Simulation summary

Formula & System & Theory & Remark & Fermi energy, from the orthorhombic HfO$_{2}$ VBM, at which charge states +3 and +2 are equally stable [eV] \\
\hline
oxygen vacancy with an added hydrogen atom near the interface of orthorhombic HfO$_{2}$(100) deposited on amorphous SiO$_{2}$ & 0.7 Å into the orthorhombic HfO2 from interface 1 & TASK & one site in one model; a metastable level in HSE06; the passivant doesn't stay bonded at the defect; the defect moves or rebonds away from this site; its depth differs with its charge; the same calculation in HSE06 missed its lab check & 5.77 \\